Q: What does DFT-PBE give for orthorhombic ordered Sn<sub>0.5</sub>Ge<sub>0.5</sub>O<sub>2</sub> in Cmmm?
A: The ΔE<sub>f</sub> is -1.58 eV per atom.

Task: estimate the PET-OMAD-S (machine-learned potential) result for tetragonal aluminum thiophosphate in I-4.
Answer: ΔE<sub>f</sub> -0.58 eV per atom

Q: What does DFT-PBE give for rhombohedral ordered Hg<sub>0.5</sub>Cd<sub>0.5</sub>S<sub>0.5</sub>Te<sub>0.5</sub> in R3m?
A: The ΔE<sub>f</sub> is -0.35 eV per atom.

Q: What does PET-OMAD-S (machine-learned potential) give for Nb2CN in Fd-3m?
A: The ΔE<sub>f</sub> is -0.97 eV per atom.

Q: What does vdW-DF-cx give for trigonal Mo1 Se1 Te1 in P-3m1?
A: The ΔE<sub>f</sub> is -0.41 eV per atom.

Q: What does DFT (LDA) give for Nb4Zn3In6Si3 in Pmm2 (remark: doubtful: it includes the strain energy of another functional's geometry)?
A: The ΔE<sub>f</sub> is -0.07 eV per atom.

Task: estimate the DFT-PBE result for Zr4Ni2P5 in P-3m1.
Answer: ΔE<sub>f</sub> -1.19 eV per atom

Q: What does DFT-PBEsol give for tetragonal Ag1 Ho1 Se2 in I4<sub>1</sub>/amd?
A: The ΔE<sub>f</sub> is -1.15 eV per atom.

Q: What does AM05 give for a sheet of Mn2SeTe (remark: not the ground state)?
A: The ΔE<sub>f</sub> is -0.01 eV per atom.

Q: What does DFT-PBEsol give for WMoN2 in P63/mmc (remark: doubtful: it includes the strain energy of another functional's geometry)?
A: The ΔE<sub>f</sub> is -0.54 eV per atom.

Task: estimate the MACE-MPA-0 (machine-learned potential) result for monoclinic ordered Sr<sub>0.25</sub>Ca<sub>0.75</sub>O in C2/m.
Answer: ΔE<sub>f</sub> -3.01 eV per atom

Task: estimate the PBE+U result for monoclinic Ag2 Cr2 O19 Ti7 in C2/m.
Answer: ΔE<sub>f</sub> -2.84 eV per atom

Task: estimate the DFT-PBE result for trigonal lanthanum aluminate in P3m1.
Answer: ΔE<sub>f</sub> -2.77 eV per atom
When La2Al2O6 (R-3c) is measured, the formation enthalpy is -3588 kJ/mol, or -3.7185 eV/atom (298 K).

Q: What does DFT-PBE give for trigonal As1 Co1 I1 Pt1 in P3m1?
A: The ΔE<sub>f</sub> is 0.10 eV per atom.

Task: estimate the DFT-PBE result for Bi2PbSnO6 in Pmm2 (remark: doubtful: it includes the strain energy of another functional's geometry).
Answer: ΔE<sub>f</sub> -1.11 eV per atom

Task: estimate the DFT-PBEsol result for ε-FeSi-type nickel monosilicide (remark: doubtful: it includes the strain energy of another functional's geometry).
Answer: ΔE<sub>f</sub> -0.48 eV per atom
When NiSi (Pnma) is measured, the formation enthalpy is -89.6 kJ/mol (298 K).

Q: What does DFT (LDA) give for VTi3O8 in C222 (remark: doubtful: it includes the strain energy of another functional's geometry)?
A: The ΔE<sub>f</sub> is -3.23 eV per atom.

Task: estimate the SevenNet-l3i5 (machine-learned potential) result for orthorhombic C1 N1 V1 W1 in Pmm2.
Answer: ΔE<sub>f</sub> -0.55 eV per atom

Q: What does DFT-PBE give for monoclinic As6 Re2 V1 in P2/m?
A: The ΔE<sub>f</sub> is -0.05 eV per atom.

Q: What does DFT-PBEsol give for orthorhombic ordered Ba<sub>0.5</sub>Sr<sub>0.5</sub>HfO<sub>3</sub> in Pmm2 (remark: doubtful: it includes the strain energy of another functional's geometry)?
A: The ΔE<sub>f</sub> is -3.56 eV per atom.

Task: estimate the PET-OMAD-S (machine-learned potential) result for Cd3B2Pb3C2 in P-6m2.
Answer: ΔE<sub>f</sub> 1.19 eV per atom

Task: estimate the SevenNet-0 (machine-learned potential) result for monoclinic ordered Cd<sub>0.875</sub>Hg<sub>0.125</sub>S in Cm.
Answer: ΔE<sub>f</sub> -0.57 eV per atom

Task: estimate the DFT-PBEsol result for Ru3Cu in Pmm2.
Answer: ΔE<sub>f</sub> 0.24 eV per atom

Task: estimate the PET-MAD-S 1.6 (machine-learned potential) result for WNbGe2Si2 in P4mm.
Answer: ΔE<sub>f</sub> -0.20 eV per atom